DFT results

| formula | space group | system | method | remark | surface energy σ [J/m^2] |
|---|---|---|---|---|---|
| ScPtIn2(100) slab | I4/mmm, #139 | film thickness 6.7 Å | DFT-LDA | doubtful: it includes the strain energy of another functional's geometry | 1.25 |
| Ru4FeIr4(101) slab | I4/mmm, #139 | film thickness 13.6 Å | DFT (r2SCAN) | doubtful | 3.20 |
| TaCo2Al(110) slab | Fm-3m, #225 | film thickness 4.2 Å | PBEsol+SOC | doubtful: it includes the strain energy of another functional's geometry | 2.39 |
| Sr2SbBr(11-20) slab | R-3m, #166 | film thickness 9.5 Å | DFT (r2SCAN) | - | 0.58 |
| NaYTl2Cl6(11-20) slab | R-3, #148 | film thickness 3.8 Å | hybrid DFT (HSE06) | - | 0.28 |
| CaBiO2Cl(010) slab | P21/m, #11 | film thickness 6.1 Å | SevenNet-l3i5+D3(BJ) (machine-learned potential) | - | 0.74 |
| HgBiAs(11-20) slab | R3m, #160 | film thickness 10.0 Å | optB86b-vdW | doubtful: it includes the strain energy of another functional's geometry | 0.42 |
| Nb2WSi2(101) slab | P4/mbm, #127 | film thickness 9.3 Å | DFT (PBEsol) | - | 2.67 |
| LaPdZnGa2 | I-4m2 | (100) surface, 6.5 Å film | r2SCAN+SOC | doubtful: it includes the strain energy of another functional's geometry | 1.23 |
| In3Al2N3P2 | Cm | (010) surface, 5.4 Å film | optB88-vdW | doubtful: it includes the strain energy of another functional's geometry | 1.16 |
| Mg2Ga2Al3(100) slab | C2/m, #12 | film thickness 14.2 Å | hybrid DFT (HSE06) | doubtful: it includes the strain energy of another functional's geometry | 0.75 |
| CsPo(11-20) slab | P63/mmc, #194 | film thickness 9.3 Å | r2SCAN+rVV10 | doubtful: it includes the strain energy of another functional's geometry | 0.29 |
| LiO2(001) slab | Pa-3, #205 | film thickness 4.8 Å | MACE-MPA-0 (machine-learned potential) | - | 0.21 |
| ZrTiN2 | P-3m1 | (10-10) surface, 6.3 Å film | DFT-LDA | doubtful: it includes the strain energy of another functional's geometry | 3.09 |
| Pt2AgTe3(0001) slab | P-3m1, #164 | film thickness 15.5 Å | DFT (r2SCAN) | - | 0.16 |
| AgCdInS3(010) slab | Cm, #8 | film thickness 6.1 Å | DFT (r2SCAN) | - | 0.47 |
| Cs2BeO2(010) slab | C2/m, #12 | film thickness 8.8 Å | hybrid DFT (HSE06) | - | 0.16 |
| Zn5Se2Te3(100) slab | Imm2, #44 | film thickness 8.3 Å | rMS-RPBEl | doubtful: it includes the strain energy of another functional's geometry | 0.18 |
| YHfNi(101) slab | P4/nmm, #129 | film thickness 14.6 Å | r2SCAN+rVV10 | doubtful: it includes the strain energy of another functional's geometry | 1.87 |
| Sr6Sb3O2(101) slab | I4/mmm, #139 | film thickness 4.9 Å | AM05 | doubtful: it includes the strain energy of another functional's geometry | 0.56 |
| Y2Pd2Al(101) slab | P4/mbm, #127 | film thickness 11.7 Å | optB88-vdW | doubtful: it includes the strain energy of another functional's geometry | 1.41 |
| Mg3AgCu2(110) slab | P4/mmm, #123 | film thickness 6.6 Å | DFT (PBEsol) | - | 1.08 |
| CaNi4Ge6 | I-42m | (001) surface, 13.1 Å film | DFT (PBEsol) | - | 0.80 |
| Cs2SnCl2I2(100) slab | I4/mmm, #139 | film thickness 13.8 Å | PBEsol+D3 | doubtful: it includes the strain energy of another functional's geometry | 0.26 |
| Ru2Ni3Cu2(11-20) slab | R-3m, #166 | film thickness 5.2 Å | DFT (PBEsol) | - | 2.56 |
| Pd2ZnIn(110) slab | Fm-3m, #225 | film thickness 6.7 Å | r2SCAN+D3(BJ) | - | 1.41 |
| TiNb2Sn | F-43m | (110) surface, 9.3 Å film | MACE-MPA-0 (machine-learned potential) | - | 1.58 |
| MoAl(100) slab | P4/nmm, #129 | film thickness 8.0 Å | SOGGA | - | 2.93 |
| NbMo5 | C2/m | (010) surface, 8.9 Å film | r2SCAN+SOC | doubtful: it includes the strain energy of another functional's geometry | 2.93 |
| Ba6Pt2Au(10-10) slab | P-31m, #162 | film thickness 20.5 Å | DFT (r2SCAN) | - | 0.54 |
| ZrRhAs(010) slab | Pnma, #62 | film thickness 5.9 Å | MS-B86bl | doubtful: it includes the strain energy of another functional's geometry | 2.00 |
| Pd3Ag2Sn | P2/m | (001) surface, 13.9 Å film | rev-vdW-DF2 | doubtful: it includes the strain energy of another functional's geometry | 0.99 |